First-principles data

elementary step C2H4* + O* → CH2CH* + OH* on Mo(111) by harmonic transition-state theory on rev-vdW-DF2 (remark: this method missed its lab check on barriers) → lg(k_f/s⁻¹) at 200 °C, site-normalised, unit coverages 2.0, lg(k_f/s⁻¹) at 300 °C, site-normalised, unit coverages 3.8, lg(k_f/s⁻¹) at 400 °C, site-normalised, unit coverages 5.2, common logarithm of the rate constant of the back reaction in s⁻¹ per site, at 300 °C and unit coverages 8.4
gamma-indium(II) selenide, Na interstitial (Na_i) by r2SCAN+rVV10 with HSE06 band edges + a hydrogenic model with r2SCAN's band mass (remark: a lower state may be missing) → (+/0) thermodynamic transition level above the valence band edge 1.14 eV, (+/0) thermodynamic transition level below the conduction band edge 0.02 eV
gas-phase reaction CH2CHCHCH2 → CH2CHCCH2 + H by a collision-limit estimate on CCSD(T)//PBE0-D3(BJ) with Lindemann falloff (remark: not checked against measurements) → lg(k_upper / s⁻¹) at 300 °C, 100 Pa of N2 -21.1
a-SiCN:H with 39 at.% H (modeled as Si36N22C28H54), reaction Si-CH3 + HF → Si-F + CH4 of one molecule with one Si-CH3 bond, for one typical 1.87 Å bond joining the target Si (neighbors: 1 H, 3 C) to the leaving C (neighbors: 3 H, 1 Si, angles to this bond 105°, 113° and 114°) by r2SCAN+rVV10 (remark: barely checked against measurements; the glass is a bond-switching model; probably about 0.2 eV too low, to judge by coupled cluster on molecules) → E(TS) − E(free molecule) − E(empty glass) 1.39 eV, E_act with respect to the molecule's most favorable state next to the bond 1.99 eV
elementary step N2H4* + Cl* → NH2NH* + HCl* on Rh(211) by rev-vdW-DF2 (remark: freeing the products takes more than this barrier; a reactant or product has no intact minimum) → transition-state N–H bond length for the bond being broken 2.39 Å, H–Cl distance in the transition state, forming bond 1.31 Å, magnitude of the imaginary frequency at the transition state in the rigid-slab approximation 234 cm-1, net charge on the adsorbate at the saddle point (Bader partitioning) -0.13 e, ZPE correction to the forward barrier -0.17 eV
reaction cyclo[C(CHCH3)CHCHCHCHCH]* → cyclo[C(CHCH2)CHCHCHCHCH]* + H* on Ru(0001) precovered with 2.0 CN per nm², lateral cell area: 1.02 nm² by rev-vdW-DF2 (remark: this method missed its lab check on clean surfaces' barriers) → activation energy from the adsorbed reactant 0.70 eV, E_TS − E(separately adsorbed products) 1.03 eV, E_TS(covered) − E_TS(clean), both relative to the gas phase -0.14 eV
TiN(111), with a full layer of O in the places of the next N, and H on one O in three, carrying the product of Mo(CO)6 → Mo(CO)5* + CO, reaction Mo(CO)5* + H2 → MoH(CO)5* + H* (with that H on an atom that held the fragment), 0.93 nm² supercell, gas pressure 10 Pa by transition-state theory on r2SCAN+rVV10 (remark: not checked against measurements; other bonds change too; the precursor's own reaction is doubtful; the product can fall back, so it assumes a further step that takes 1 s; the saddle may be that of another motion; with estimated vibrations) → log10 of the net rate per site in s⁻¹ at 150 °C, ignoring competing reactions -14.7, log10 of the net rate per site in s⁻¹ at 250 °C, ignoring competing reactions -13.4, log10 of the net rate per site in s⁻¹ at 350 °C, ignoring competing reactions -12.6, log10 of the net rate per site in s⁻¹ at 450 °C, ignoring competing reactions -12.0
amorphous indium gallium zinc oxide with an atomic ratio of In:Ga:Zn = 5:1:6, In atom (with a share of the trapped electrons; neighbours O at 2.07, 2.20 and 2.41 Å; H at 2.19 Å; nearest metal Zn at 2.61 Å; 2.18 Å from the defect) at an O vacancy holding one H (charge -1; as H on metal; the missing O was bonded to 1 In, 1 Ga and 1 Zn; nearest metals Ga at 1.6 Å, In at 2.2 Å, Zn at 2.9 Å, In at 3.3 Å and In at 3.5 Å) by HSE06 ΔSCF on r2SCAN geometries (remark: not checked against measurements; a learned potential made the glass; it may ionize in a larger cell; metals trap two of the electrons, and in HSE06 such forms are almost never as stable as charge +1; without the cell's charged background, about 0.2 eV higher per unit of positive charge) → In 3d core-level shift (CLS) from the mean In binding energy in the pristine film -0.49 eV
gas-phase dissociation (CH2SiCl2)2⁻ → C2H4Cl3Si2⁻ (SMILES Cl[Si]1C[Si](Cl)(Cl)C1) + Cl, parent molecule: 1,1,3,3-tetrachloro-1,3-disilacyclobutane by ωB97M-V//ωB97X-D3(BJ) (remark: not checked against measurements) → ΔE_diss(0 K) 2.91 eV
Co substituting for Ru at the Σ3 (112)[1-10] symmetric tilt grain boundary in RuAl with the CsCl structure, 0.87 nm² per solute atom by GGA-PBEsol (remark: not checked against measurements) → ΔW_sep per solute atom (Rice-Wang), solute at the most stable site of either fracture surface, negative for embrittlement -0.22 eV
gas-phase dissociation n-Si4H10 → SiH3SiH2SiH2 + SiH3, parent molecule: tetrasilane by B2GP-PLYP-D3(BJ)//ωB97X-D3(BJ) (remark: not checked against measurements) → BDE at 0 K 3.14 eV
N2H4 adsorbed on the Pt (111) facet by detailed balance with unit sticking on optB88-vdW//rev-vdW-DF2 (remark: the same calculation in rev-vdW-DF2 missed its lab check on binding energies) → log10 k_des(200 °C) in s⁻¹ 1.1, log10 k_des(300 °C) in s⁻¹ 3.7, log10 k_des(400 °C) in s⁻¹ 5.5